Calculated properties

r²SCAN with HSE06's shift predicts that melt-quenched amorphous 28.7Al2O3–52.9SnO2–18.4In2O3 (mol%) (remark: a learned potential made the glass) has a refractive index at 633 nm of 1.927.
r²SCAN with HSE06's shift predicts that melt-quenched amorphous 66.3SnO2–13Ga2O3–15.4ZnO–5.3In2O3 (mol%) (remark: a learned potential made the glass) has a refractive index at 633 nm of 2.057.
r²SCAN with HSE06's shift gives melt-quenched amorphous 32.5In2O3–24.8Al2O3–29.1SnO2–13.7Ga2O3 (mol%) (remark: a learned potential made the glass) a refractive index at 633 nm of 1.959.
r²SCAN with HSE06's shift gives amorphous In51Sn49 oxide (remark: a learned potential made the glass) a refractive index at 633 nm of 2.138.
r²SCAN with HSE06's shift gives melt-quenched amorphous 45.4In2O3–46.2ZnO–8.5Ga2O3 (mol%) (remark: a learned potential made the glass) a refractive index at 633 nm of 2.108.
r²SCAN with HSE06's shift predicts that amorphous In57Ga24Sn19 oxide (remark: a learned potential made the glass) has a refractive index at 633 nm of 2.082.
r²SCAN with HSE06's shift gives melt-quenched amorphous 60SnO2–29MgO–11ZnO (mol%) (remark: a learned potential made the glass) a refractive index at 633 nm of 1.983.
r²SCAN with HSE06's shift gives melt-quenched amorphous B47N30H23 (2.021 g/cc) (remark: a learned potential made the glass; this method failed a lab check: refractive index) a refractive index at 633 nm of 2.094.
r²SCAN with HSE06's shift predicts that amorphous Sn52Zn28Al20 oxide (remark: a learned potential made the glass) has a refractive index at 633 nm of 1.986.
r²SCAN with HSE06's shift gives melt-quenched amorphous 48.1Ga2O3–51.9ZnO (mol%) (remark: a learned potential made the glass) a refractive index at 633 nm of 1.928.
r²SCAN with HSE06's shift gives melt-quenched amorphous 23.5In2O3–37ZnO–28.4SnO2–11.1HfO2 (mol%) (remark: a learned potential made the glass) a refractive index at 633 nm of 2.089.
r²SCAN with HSE06's shift predicts that melt-quenched amorphous Si77H23 (2.068 g/cc) (remark: a learned potential made the glass; this method failed a lab check: refractive index) has a refractive index at 633 nm of 3.670.